First-principles data

formula; case; functional; remark; result
amorphous gallium-zinc oxide (5:1 Ga:Zn); "O atom (bonded to 3 Ga; 2.68 Å from the defect) at an O vacancy (charge 0; the missing O was bonded to 3 Ga; nearest metals Ga at 1.3 Å, Ga at 1.4 Å, Ga at 3.0 Å, Ga at 3.2 Å and Ga at 3.5 Å)"; r²SCAN; "such values missed their lab check; a learned potential made the glass; includes a lasting rearrangement of the glass"; "¹⁷O quadrupolar coupling constant C_Q 6.11 MHz; electric-field-gradient (EFG) asymmetry η 0.31"
amorphous In-Ga-Zn-O (In:Ga:Zn = 2:3:1); "O atom (bonded to 2 In, 1 Ga and 1 Zn; 2.56 Å from the defect) at an O vacancy with one H 5.5 Å away (charge +1; as H on metal; the missing O was bonded to 1 In and 2 Ga; the metals nearest to the vacant site are Ga at 1.8 Å, Ga at 2.1 Å, In at 2.3 Å, Ga at 2.8 Å and Ga at 3.3 Å)"; HSE06 on r2SCAN geometries; "such values missed their lab check; a learned potential made the glass"; ¹⁷O quadrupolar coupling constant C_Q 1.71 MHz
amorphous indium-zinc oxide (1:5 In:Zn); "O atom (bonded to 4 Zn; 3.29 Å from the defect) at an O vacancy (charge +2; the missing O was bonded to 1 In and 2 Zn; nearest metals In at 2.1 Å, Zn at 2.3 Å, Zn at 2.4 Å, Zn at 3.1 Å and Zn at 3.1 Å)"; HSE06 on r2SCAN geometries; "such values missed their lab check; a learned potential made the glass"; ¹⁷O quadrupolar coupling constant C_Q 4.22 MHz
amorphous gallium-zinc oxide (1:2 Ga:Zn); O atom (bonded to 1 Ga and 3 Zn at 1.89 to 2.09 Å) (the 2nd highest in coupling of 3 such), quenched structure 5, no defects; r²SCAN; "such values missed their lab check; a learned potential made the glass"; "¹⁷O quadrupolar coupling constant C_Q 2.33 MHz; electric-field-gradient (EFG) asymmetry η 0.88"
amorphous In-Ga-Zn oxide (In:Ga:Zn = 1:2:1); "O atom (bonded to 3 Ga; 3.31 Å from the defect) at an O vacancy with one H 2.3 Å away (charge -1; as H on metal; the missing O was bonded to 1 In, 2 Ga and 1 Zn; the metals nearest to the vacant site are Ga at 1.6 Å, In at 1.7 Å, Ga at 2.5 Å, Zn at 2.6 Å and In at 3.7 Å)"; HSE06 on r2SCAN geometries; "such values missed their lab check; a learned potential made the glass; metals trap two of the electrons, and in HSE06 such forms are almost never as stable as charge +1"; ¹⁷O quadrupolar coupling constant C_Q 5.57 MHz
amorphous In-Ga-Zn-O (In:Ga:Zn = 1:4:1); "O atom (bonded to 1 Ga and 2 Zn; 2.75 Å from the defect) at an O vacancy with one H 3.1 Å away (charge -1; as H on metal; the missing O was bonded to 3 Ga; the metals nearest to the vacant site are Ga at 1.6 Å, Ga at 2.3 Å, Ga at 2.6 Å, Ga at 3.0 Å and Zn at 3.2 Å)"; r²SCAN; "such values missed their lab check; a learned potential made the glass; it may ionize in a larger cell; metals trap two of the electrons, and in HSE06 such forms are almost never as stable as charge +1; includes a lasting rearrangement of the glass"; "¹⁷O quadrupolar coupling constant C_Q 4.07 MHz; electric-field-gradient (EFG) asymmetry η 0.32"
amorphous In-Ga oxide (In:Ga = 1:2); "O atom (bonded to 3 Ga; 2.76 Å from the defect) at an O vacancy (charge 0; the missing O was bonded to 2 In and 1 Ga; nearest metals Ga at 1.6 Å, In at 1.7 Å, In at 2.7 Å, In at 2.9 Å and Ga at 3.4 Å)"; HSE06 on r2SCAN geometries; "such values missed their lab check; a learned potential made the glass; the sign means little, as η is near 1"; ¹⁷O quadrupolar coupling constant C_Q -4.73 MHz
a-InGaZnO4 obtained at a quenching rate of 3 K ps⁻¹; "O atom (bonded to 1 In, 1 Ga and 1 Zn; 2.39 Å from the defect) at an O vacancy with one H 3.4 Å away (charge -1; as H on metal; the missing O was bonded to 2 Ga and 2 Zn; the metals nearest to the vacant site are Zn at 1.3 Å, Zn at 1.6 Å, Ga at 2.3 Å, In at 2.8 Å and Ga at 3.2 Å)"; HSE06 on r2SCAN geometries; "such values missed their lab check; a learned potential made the glass; it may ionize in a larger cell; metals trap two of the electrons, and in HSE06 such forms are almost never as stable as charge +1"; ¹⁷O quadrupolar coupling constant C_Q -4.08 MHz
amorphous indium-zinc oxide (5:1 In:Zn); "O atom (bonded to 3 In and 1 Zn; 2.56 Å from the defect) at an O vacancy (charge +2; the missing O was bonded to 2 In and 1 Zn; nearest metals Zn at 2.1 Å, In at 2.5 Å, In at 2.5 Å, Zn at 2.6 Å and In at 3.4 Å)"; r²SCAN; "such values missed their lab check; a learned potential made the glass; the sign means little, as η is near 1"; "¹⁷O quadrupolar coupling constant C_Q 1.20 MHz; electric-field-gradient (EFG) asymmetry η 0.94"
amorphous In-Ga oxide (In:Ga = 3:1); O atom (bonded to 3 In and 1 Ga at 2.12 to 2.21 Å), defect-free, quenched sample 6; r²SCAN; "such values missed their lab check; a learned potential made the glass"; "¹⁷O quadrupolar coupling constant C_Q -3.43 MHz; electric-field-gradient (EFG) asymmetry η 0.46"
amorphous In-Ga-Zn-O (In:Ga:Zn = 4:1:1); O atom (bonded to 4 In at 2.15 to 2.47 Å), quenched structure 6, no defects; HSE06 on r2SCAN geometries; "such values missed their lab check; a learned potential made the glass"; ¹⁷O quadrupolar coupling constant C_Q -2.23 MHz
amorphous Ga-Zn oxide (Ga:Zn = 1:5); "O atom (bonded to 2 Ga and 2 Zn; to 1 Ga and 3 Zn without the defect; 2.31 Å from the defect) at an O vacancy (charge 0; the missing O was bonded to 2 Ga and 1 Zn; nearest metals Ga at 1.3 Å, Ga at 1.5 Å, Zn at 2.6 Å, Zn at 3.1 Å and Zn at 3.1 Å)"; LAK on r2SCAN geometries; "such values missed their lab check; a learned potential made the glass"; ¹⁷O quadrupolar coupling constant C_Q -3.56 MHz
amorphous indium-zinc oxide (1:2 In:Zn); "O atom (bonded to 3 In and 1 Zn; 3.99 Å from the defect) at interstitial H (charge -1; as H on metal; nearest metals Zn at 1.8 Å, In at 2.0 Å, In at 2.1 Å, Zn at 2.9 Å and Zn at 2.9 Å)"; r²SCAN; "such values missed their lab check; a learned potential made the glass; usually not the lowest form at this charge; includes a lasting rearrangement of the glass; the sign means little, as η is near 1"; "¹⁷O quadrupolar coupling constant C_Q -2.66 MHz; electric-field-gradient (EFG) asymmetry η 0.91"
amorphous indium-gallium oxide (1:5 In:Ga); "O atom (bonded to 1 In and 2 Ga; 2.34 Å from the defect) at an O vacancy (charge +2; the missing O was bonded to 1 In and 2 Ga; nearest metals Ga at 2.4 Å, Ga at 2.6 Å, In at 2.6 Å, In at 3.0 Å and Ga at 3.1 Å)"; r²SCAN; "such values missed their lab check; a learned potential made the glass; includes a lasting rearrangement of the glass"; "¹⁷O quadrupolar coupling constant C_Q 6.64 MHz; electric-field-gradient (EFG) asymmetry η 0.52"
amorphous indium-zinc oxide (1:3 In:Zn); O atom (bonded to 3 Zn at 1.87 to 1.91 Å), quenched structure 7, no defects; r²SCAN; "such values missed their lab check; a learned potential made the glass"; "¹⁷O quadrupolar coupling constant C_Q 4.28 MHz; electric-field-gradient (EFG) asymmetry η 0.49"
amorphous In-Ga-Zn-O (In:Ga:Zn = 2:1:2); "O atom (bonded to 2 In and 1 Ga; 3.47 Å from the defect) at an O vacancy holding one H (charge +1; as H on metal; the missing O was bonded to 1 In, 1 Ga and 1 Zn; nearest metals Ga at 1.7 Å, In at 2.3 Å, Zn at 2.4 Å, In at 3.3 Å and Zn at 3.3 Å)"; r²SCAN; "such values missed their lab check; a learned potential made the glass"; "¹⁷O quadrupolar coupling constant C_Q 4.62 MHz; electric-field-gradient (EFG) asymmetry η 0.80"
amorphous In-Ga-Zn-O (In:Ga:Zn = 1:3:2); "O atom (neighbours Ga at 1.90 Å (which has 4 O), Zn at 2.10 Å (4 O), In at 2.22 Å (5 O), In at 2.26 Å (6 O); 2.76 Å from the defect) at an O vacancy (charge +2; the missing O was bonded to 2 In, 1 Ga and 1 Zn; nearest metals Zn at 2.2 Å, In at 2.3 Å, In at 2.3 Å, Ga at 2.9 Å and Ga at 3.2 Å)"; LAK on r2SCAN geometries; "such values missed their lab check; a learned potential made the glass"; "¹⁷O quadrupolar coupling constant C_Q 3.59 MHz; electric-field-gradient (EFG) asymmetry η 0.48"
amorphous In2O3; O atom (bonded to 4 In at 2.10 to 2.35 Å), defect-free, quenched sample 7; r²SCAN; "such values missed their lab check; a learned potential made the glass"; "¹⁷O quadrupolar coupling constant C_Q 2.14 MHz; electric-field-gradient (EFG) asymmetry η 0.74"
amorphous In-Ga-Zn-O (In:Ga:Zn = 2:1:3); "O atom (bonded to 2 In and 1 Ga; to 3 In and 1 Ga without the defect; 3.59 Å from the defect) at an O vacancy holding two H (charge +2; as one H on metal and a hydroxyl; the missing O was bonded to 1 Ga and 3 Zn; nearest metals Zn at 1.9 Å, Zn at 2.0 Å, Zn at 2.3 Å, Ga at 3.1 Å and Zn at 3.4 Å)"; r²SCAN; "such values missed their lab check; a learned potential made the glass; the sign means little, as η is near 1"; "¹⁷O quadrupolar coupling constant C_Q 4.56 MHz; electric-field-gradient (EFG) asymmetry η 0.93"
amorphous indium-gallium oxide (1:1 In:Ga); O atom (bonded to 1 In and 2 Ga at 1.85 to 2.07 Å), quenched structure 6, no defects; HSE06 on r2SCAN geometries; "such values missed their lab check; a learned potential made the glass"; ¹⁷O quadrupolar coupling constant C_Q 4.80 MHz
amorphous In-Ga-Zn-O (In:Ga:Zn = 1:3:6); "O atom (bonded to 1 Ga and 3 Zn; 3.70 Å from the defect) at interstitial H (charge +1; as a hydroxyl; nearest metals Zn at 2.4 Å, Zn at 2.4 Å, Zn at 2.5 Å, Ga at 2.6 Å and Zn at 2.6 Å)"; r²SCAN; "such values missed their lab check; a learned potential made the glass"; "¹⁷O quadrupolar coupling constant C_Q -4.32 MHz; electric-field-gradient (EFG) asymmetry η 0.39"
amorphous In-Ga-Zn-O (In:Ga:Zn = 3:1:1); "O atom (bonded to 3 In and 1 Zn; to 3 In without the defect; 2.22 Å from the defect) at an O vacancy with one H 3.9 Å away (charge +1; as H on metal; the missing O was bonded to 1 In and 3 Zn; the metals nearest to the vacant site are Zn at 2.0 Å, Zn at 2.1 Å, Zn at 2.4 Å, In at 2.5 Å and In at 3.0 Å)"; HSE06 on r2SCAN geometries; "such values missed their lab check; a learned potential made the glass"; ¹⁷O quadrupolar coupling constant C_Q 2.68 MHz
amorphous gallium-zinc oxide (2:1 Ga:Zn); "O atom (bonded to 2 Ga and 1 Zn; 3.11 Å from the defect) at an O vacancy holding one H (charge +1; as H on metal; the missing O was bonded to 3 Ga; nearest metals Ga at 1.6 Å, Ga at 2.7 Å, Ga at 3.2 Å, Ga at 3.4 Å and Zn at 3.4 Å)"; r²SCAN; "such values missed their lab check; a learned potential made the glass; the sign means little, as η is near 1"; "¹⁷O quadrupolar coupling constant C_Q -5.13 MHz; electric-field-gradient (EFG) asymmetry η 0.96"
amorphous In-Ga-Zn oxide (In:Ga:Zn = 5:1:6); "O atom (bonded to 3 In and 1 Ga; 3.87 Å from the defect) at an O vacancy with one H 3.7 Å away (charge -1; as H on metal; the missing O was bonded to 2 In and 2 Zn; the metals nearest to the vacant site are Zn at 1.8 Å, In at 2.0 Å, Zn at 2.3 Å, In at 2.7 Å and In at 3.4 Å)"; HSE06 on r2SCAN geometries; "such values missed their lab check; a learned potential made the glass; it may ionize in a larger cell; metals trap two of the electrons, and in HSE06 such forms are almost never as stable as charge +1"; ¹⁷O quadrupolar coupling constant C_Q -1.79 MHz